Within HSE, Zr incorporated on the Hf sublattice (Zr_Hf) in hafnium titanium carbide HfTi₄C₅ (space group R-3m) (sublattice concentration 1/4) is found to have a mean density of states in a window of roughly ±0.4 eV centred on E_F of 0.103 states/eV per atom.

Hg incorporated on the Al sublattice (Hg_Al) in Au-Ag-Al compound Au₅Ag₄Al (space group P4/mmm) (sublattice concentration 1/4) was studied in GGA-PBEsol, where its mean density of states in a window of roughly ±0.4 eV centred on E_F equals 0.273 states/eV per atom.

Within r²SCAN, a neutral Zr vacancy (V_Zr) in Zr-Ag-Zn compound Zr₂AgZn₆ (space group P6/mmm) (periodic cell with 27 atoms) is found to have a mean density of states in a window of roughly ±0.4 eV centred on E_F of 0.511 states/eV per atom.

Vanadium incorporated on the In sublattice (4-fold site) in Pt-In compound Pt₃In₇ (space group Im-3m) (sublattice concentration 1/28) was studied in GGA-PBEsol, where its mean density of states in a window of roughly ±0.4 eV centred on E_F equals 0.365 states/eV per atom, its spin polarization P close to the Fermi level equals 24.21 % and its max. atomic spin moment m_s equals 2.515 μ_B.

A neutral Co antisite on the Pt site (Co_Pt) (site 1 of 2) in Ti₂CrCoPt₂Al₂ (space group P-4m2) (periodic cell with 32 atoms) was studied in GGA-PBEsol (remark: doubtful), where its mean density of states in a window of roughly ±0.4 eV centred on E_F equals 0.602 states/eV per atom, its spin polarization P close to the Fermi level equals 23.09 %, its total spin moment m_s of the cell equals 2.946 μ_B and its max. atomic spin moment m_s equals 1.144 μ_B.

Within r²SCAN, a neutral N interstitial in Cu8In3Sn (space group Cm) (36-atom cell) is found to have a mean density of states in a window of roughly ±0.4 eV centred on E_F of 0.246 states/eV per atom.

Sn incorporated on the Bi sublattice (Sn_Bi) in Y₄GeBiSe₂ (space group P2/m) (sublattice concentration 1/4) was studied in r²SCAN, where its mean density of states in a window of roughly ±0.4 eV centred on E_F equals 0.237 states/eV per atom.

Within GGA-PBEsol, a neutral Ti interstitial in HfTiAsP (space group P63mc) (32-atom cell) is found to have a mean density of states in a window of roughly ±0.4 eV centred on E_F of 0.395 states/eV per atom.